CaMgPt in Pnma by r2SCAN meta-GGA → C11 106 GPa, C12 50.7 GPa, C13 42.6 GPa, C22 97.1 GPa, C23 58.3 GPa, C33 104 GPa
Y6Ru5Zn in Immm by r2SCAN meta-GGA → formation energy per atom -0.34 eV per atom
Pt6GaSn in I-42m by r2SCAN meta-GGA → cell volume per atom 15.6 Å3/atom
CeAg2Cl8 in C2/c by r²SCAN+rVV10 → shortest Cl–Cl bond length 2.04 Å, minimum Ce–Cl interatomic distance 2.56 Å, minimum Ag–Cl interatomic distance 2.59 Å
Ni4CuSb in C2/m by r2SCAN meta-GGA → C44 91.6 GPa, C55 55.5 GPa, C66 80.7 GPa, C15 26.8 GPa, C25 6.9 GPa, C35 -22.9 GPa
Y3FeGa3Sn2 in P-62m by r2SCAN meta-GGA → ρλ product along the least favorable axis 80.6 ×10⁻¹⁶ Ω m²
RaPtCm2O5 in P4/mbm by r2SCAN meta-GGA → Bader partial charge averaged over Ra sites 1.58 e, Bader partial charge averaged over Pt sites 0.69 e, mean net Bader charge per curium atom 2.06 e, Bader partial charge averaged over O sites -1.28 e
Ba3As2P4O16 in C2/c by r2SCAN meta-GGA → electron band mass 8.90 mₑ